DFT results

At the DFT-r2SCAN level, the (110) facet of MgHf₂In₃ intermetallic (P4/mmm) (8.8 Å film) shows a mean distance to the nearest neighbour of 3.067 Å, a distance between the film's outermost nuclei of 6.917 Å and a shortest distance between two atoms of 3.015 Å.
According to DFT-PBEsol, the (10-11) surface of TiCo6Sn6 (P6/mmm) (4.0 Å film) has a mean distance to the nearest neighbour of 2.468 Å, a distance between the film's outermost nuclei of 4.138 Å and a shortest distance between two atoms of 2.285 Å.
According to DFT-r2SCAN, the (010) facet of tungsten titanium vanadium carbide WTi₂VC₄ (C2/m) (4.5 Å film) has a mean distance to the nearest neighbour of 2.054 Å, a distance between the film's outermost nuclei of 3.142 Å and a shortest distance between two atoms of 2.007 Å.
According to DFT-PBEsol, a (010) film of LaNi2Zn5 (about 7 Å thick (on the ordered crystal's own axes), with Mg for the outermost Zn) has a mean distance to the nearest neighbour of 2.525 Å, a height between the outermost atoms of 6.661 Å and a distance from a replaced site to the nearest atom of the rest of the film of 2.596 Å.